Simulation summary

Pb6ZnBa (P4/mmm, tetragonal)
functional: DFT (PBEsol)
DOS within ~0.2 eV of EF: 0.407 states/eV per atom
G_Hill: 5.52 GPa
Young's modulus (Voigt–Reuss–Hill average): 15.83 GPa
c11: 43.99 GPa
c12: 37.62 GPa
c13: 32.15 GPa

BC2V6 (R-3, rhombohedral), biaxially strained by -1% in the (0001) plane
functional: DFT (r2SCAN)
DOS within ~0.2 eV of EF: 0.692 states/eV per atom
E_strain: 3.731 meV/atom
avg. in-plane stress (+ = tension): -5.487 GPa

ScMnH5 (C2/c)
functional: DFT (r2SCAN)
remark: doubtful
volume per atom: 7.1 Å³ per atom

Zn2BeSeTe2 (P3m1, trigonal)
functional: DFT (PBEsol)
c13: 32.14 GPa
c33: 115.8 GPa
c44: 25.48 GPa
isotropic Poisson ratio (VRH): 0.282
longitudinal sound speed in the polycrystalline material: 4.218 km s⁻¹
transverse sound velocity vt of the polycrystalline aggregate: 2.326 km s⁻¹

wolframite-type ScTaO4 (P2/c)
functional: HSE06+BSE
EB of the lowest-lying direct exciton: 0.689 eV
energy of the first bright exciton: 5.216 eV
n(589 nm) with excitonic effects: 2.277

MoScN2 (Pmm2, orthorhombic)
functional: DFT (r2SCAN)
DOS within ~0.2 eV of EF: 0.662 states/eV per atom
avg. Fermi velocity vF: 2.206 10⁵ m/s

RuCo2GeSi2 (Amm2), -1% uniaxial strain along [001]
functional: PBEsol+DMFT
highest long-lived on-site d-electron moment in the paramagnetic (PM) phase: 0.311 μB
largest instantaneous d-shell magnetic moment: 1.400 μB
quasi-particle mass in units of the bare band mass: 1.450

Fe7Co (Fm-3m, cubic)
functional: DFT (PBEsol)
remark: doubtful
DOS within ~0.2 eV of EF: 1.508 states/eV per atom
degree of spin polarisation around EF: -4.25 %
maximum site-projected spin moment: 1.556 μB

Pb3Te4 (C2/m, monoclinic)
functional: MACE-MPA-0 (machine-learned potential)
bulk modulus: 27 GPa

Ag8Ta (I4/mmm, tetragonal), at 2 GPa
functional: DFT (r2SCAN)
DOS within ~0.2 eV of EF: 0.379 states/eV per atom

Al2Ga2PSb3 (P1, triclinic), 50% unlike-species pairs, P1 ordering
functional: B3LYP
remark: doubtful: it includes the strain energy of another functional's geometry
total energy with respect to the C2-ordered phase: -0.001 meV/atom

BaCaGeS4 (P21/m), -1% uniaxial strain along [100]
functional: vdW-DF3-opt2
calculated direct band gap: 2.528 eV

LaBiAl2O6 (Imm2)
functional: DFT (r2SCAN)
calculated bandgap: 3.83 eV

mitrofanovite Pt3Te4 (R-3m)
functional: rVV10
enthalpy of formation: -0.33 eV per atom

ordered MgSe0.75S0.25 (P-43m, cubic)
functional: DFT (PBEsol)
volume per atom: 25.2 Å³ per atom

NiPtCoFe (P2/m, monoclinic), biaxially strained by +1% in the (100) plane
functional: EAM (force field)
volume per atom: 11.7 Å³ per atom